Computed values

Formula	Space group	System	Functional	Remark	Drop in κ_lat at room temperature [%]	Extra thermal resistivity at room temperature [m K/kW]
4H-SiC	P63mc	Fe on C's site, 4H polytype, quasi-cubic (k) C site, charge +2, 2 unpaired electrons, Fe relaxed off the site, no free-carrier scattering, 1e20 defects/cm³, averaged over directions	r2SCAN + T-matrix and Boltzmann transport	this method missed its lab check on dopants that give free carriers; the defect's scattering is probably a little low; leaves out scattering by the defect's spin or reorientation; may not be converged in the phonon mesh	63	4.0
α-alumina	R-3c, No. 167	Si interstitial (Si_i), charge state +4, free-carrier scattering neglected, defect concentration 1 × 10²⁰ cm⁻³, directionally averaged	HSE06 (partly with r2SCAN force constants) + T-matrix and Boltzmann transport	the same calculation in r2SCAN missed its lab check on dopants that give free carriers; the defect's scattering is probably a little low	28	11
wurtzite AlN	P63mc	Si on N's site, charge -1, no free-carrier scattering, 1e20 defects/cm³, averaged over directions	PBEsol (partly with r2SCAN force constants) + T-matrix and Boltzmann transport	the same calculation in r2SCAN missed its lab check on dopants that give free carriers; the defect's scattering is probably a little low; the change in the bonds probably reaches beyond the atoms calculated	61	4.9
cubic diamond (carbon)	-	substitutional Cu dopant (Cu_C), defect density 1e20 cm-3, -1 charge state, 2 unpaired spins, electron-phonon scattering not included	HSE06 (partly with r2SCAN force constants) + T-matrix and Boltzmann transport	the same calculation in r2SCAN missed its lab check on dopants that give free carriers; leaves out scattering by the defect's spin or reorientation; rough, as its spin state depends on the k-points	82	1.7